Calculated properties

Zr<sub>4</sub>C<sub>2</sub>Sb (Cmcm, no. 63) by r²SCAN -> volume 17 Å³/atom
Ca3Rh4In4 (I-43m) by r²SCAN -> mean Bader charge (Ca) 1.41 e, mean Bader charge (Rh) -0.93 e, mean Bader charge (In) -0.13 e
NaLiPtO<sub>3</sub> (P2<sub>1</sub>/m, no. 11) by r²SCAN -> volume 11 Å³/atom
ScTiTe<sub>4</sub> (P2/m, no. 10) by r2SCAN+rVV10 -> interband ε2 (3 eV) 7.9, interband ε2 (5 eV) 6.5
Fr2PbBr2Cl2 (I4/mmm) by r2SCAN+rVV10 -> quadrupole coupling size (Br) 69.8 MHz, highest NQR line (Br) 34.9 MHz, field gradient Vzz (Cl) 7.89 ×10²¹ V/m², field gradient's asymmetry (Cl) 0.17, quadrupole coupling size (Cl) 15.6 MHz, highest NQR line (Cl) 7.83 MHz
C<sub>9</sub>H<sub>6</sub>FeO<sub>8</sub> (P-1, no. 2) by r2SCAN+rVV10 -> electrons per atom (filled shells, O 2p) 4.4, band centre from the valence band top (filled shells, O 2p) -5.65 eV
PdH2I4 (P-1) by HSE -> calculated band gap 1.7 eV
Ba<sub>2</sub>GdCmO<sub>6</sub> (Fm-3m, no. 225) by r²SCAN -> electrons per atom (filled shells, Ba 5p) 5.9, band centre from the Fermi level (filled shells, Ba 5p) -12.50 eV, electrons per atom (filled shells, Gd 5d) 1.3, band centre from the Fermi level (filled shells, Gd 5d) -3.48 eV, electrons per atom (filled shells, Gd 4f) 7.0, band centre from the Fermi level (filled shells, Gd 4f) -2.90 eV
MgAu<sub>2</sub>In (Fm-3m, no. 225) by r²SCAN -> elastic constant (C11) 104 GPa, elastic constant (C12) 95.5 GPa, elastic constant (C44) 40.5 GPa
Nb<sub>5</sub>RuPt<sub>4</sub> (P4/mmm, no. 123) by r²SCAN -> volume 16 Å³/atom
TlAl(CO<sub>3</sub>)<sub>2</sub> (R-3, no. 148) by HSE -> calculated least direct gap 5.54 eV, calculated band gap with spin-orbit coupling 5.14 eV, calculated least direct gap with spin-orbit coupling 5.31 eV
ZnPtIrO<sub>6</sub> (P-31c, no. 163) by r²SCAN -> electron mass (in the ab plane) 5.6 m_e, electron mass (along c) 7.8 m_e
Ni2RhSe4 (Imma) by r²SCAN -> formation energy -0.4 eV/atom
BaPtAsO<sub>6</sub> (P312, no. 149) by r²SCAN -> interband ε2 (0.5 eV) 5.6, interband ε2 (0.75 eV) 2.1, interband ε2 (1 eV) 1.5, interband ε2 (1.25 eV) 0.38, interband ε2 (1.5 eV) 1.6, interband ε2 (2 eV) 2.2
Y<sub>4</sub>SiSbSe<sub>2</sub> (P2/m, no. 10) by r2SCAN+rVV10 -> width of hyperbolic range 0.00 eV, mean interband ε2 from 800 to 2500 nm 3.0
Au6Zn5Ga (Cmmm) by r²SCAN -> states at Fermi level with spin-orbit coupling 0.24 per eV per atom